Simulation summary

[BEEF-vdW] tetragonal La2CdZnBi2O2 (P-4m2): enthalpy of formation = -1.66 eV/atom
[PET-MAD-S 1.6 (machine-learned potential)] rhombohedral In5Ga3P4As4 (R3m): enthalpy of formation = -0.38 eV/atom
[r2SCAN+rVV10] cubic Ti3PbO (Pm-3m): enthalpy of formation = -1.17 eV/atom
[PBEsol] Ag3TlGa2S6 (I-4): enthalpy of formation = -0.40 eV/atom
[RPA@r2SCAN] cubic LiNbRhAl (F-43m): enthalpy of formation = -0.57 eV/atom
[LDA] NaTlZn2P2 (P-3m1) (remark: doubtful: it includes the strain energy of another functional's geometry): enthalpy of formation = -0.15 eV/atom
[r²SCAN] Rb2ZnPo2 (Ibam): enthalpy of formation = -0.89 eV/atom
[PBEsol] Sr4SbNBr2 (P21/m): enthalpy of formation = -1.40 eV/atom
[r²SCAN] rhombohedral Ta3Mo5 (R32): enthalpy of formation = 0.00 eV/atom
[r²SCAN] rhombohedral AgSmSe2 (R-3m): enthalpy of formation = -1.26 eV/atom
[PBEsol] orthorhombic CaLa3Te4 (Cmmm): enthalpy of formation = -1.59 eV/atom
[RPA@r2SCAN] trigonal Ga2B4N5Sb (P3m1): enthalpy of formation = 0.25 eV/atom
[SCAN+rVV10] SmAuO2 (R-3m) (remark: doubtful: it includes the strain energy of another functional's geometry): enthalpy of formation = -2.27 eV/atom
[r²SCAN] monoclinic In5AlAs6 (Pm): enthalpy of formation = -0.42 eV/atom
[PBEsol] hexagonal LaCuIn (P63/mmc) (remark: doubtful: it relaxed to a cell whose proportions differ from the given one's by over 8%): enthalpy of formation = -0.33 eV/atom
[PBEsol] rhombohedral CaMgPH (R-3m): enthalpy of formation = -0.81 eV/atom